α-Al2O3 [R-3c], Y on Al's site next to Zr on Al's site, in its lowest form at each charge; DD-r2SCAN (remark: the supercell may bias an open shell's anisotropy; not checked against measurements); dE_f/dε for biaxial strain in the (001) plane, tension positive, q = 0: -872 meV/%; strain derivative of the defect formation energy under uniaxial tension along [100], charge state 0: -308 meV/%
loss of one H atom from adsorbed HCOOH to the Ru(0001) surface, leaving HCOO* and H*, at a PF3 precoverage of 2.9 per nm², 1.02 nm² of surface per periodic cell; rev-vdW-DF2 (remark: not checked against measurements); ΔE_rxn (species adsorbed separately): -0.99 eV